Computed values

With PBE+U, we obtain for Eu3TiO5 in I4/mcm a magnetization M of 2.33 μ_B/atom.